Simulation summary

Crystal  Space group  System  Theory  Remark  Surface energy γ [J m⁻²]
GaNb$_3$Si$_5$(11$\bar{1}$) slab  C2, #5  -  r²SCAN  -  1.92
Al$_3$Be$_2$Li$_3$S$_{10}$Zn$_2$(010) slab  Pna2$_1$, #33  -  r²SCAN  -  0.58
NbO$_2$(112) slab  P2$_1$/c, #14  -  r²SCAN  -  1.10
CuIrNi$_4$TaTe$_2$(100) slab  C2/m, #12  spin-paired calculation  r²SCAN  -  0.24
CS$_6$SiTl$_4$($\bar{1}$11) slab  P$\bar{1}$, #2  -  r²SCAN+rVV10  perhaps lowered by a distortion  0.23
Cd$_5$CuMg$_{17}$S$_{24}$Tl(001) slab  P1, #1  -  r²SCAN  -  0.98
RaLaTi2O6  Pm-3m  (110) surface  r²SCAN+rVV10  -  1.65
Na$_3$S$_{16}$Sc$_8$Zr$_3$(0001) slab  P6$_3$/mmc, #194  -  r²SCAN  -  0.54
AlO$_3$Rb$_3$(010) slab  C2/m, #12  -  r²SCAN  -  0.47
AlNaP$_2$Sn(01$\bar{1}$2) slab  R3m, #160  -  r²SCAN+rVV10  may be polar  0.79
Li7Zn4InSi4S16  P2  (111) surface  r²SCAN  perhaps lowered by a distortion  0.29
LiMgPO4  R3  (21-31) surface  r²SCAN  -  0.95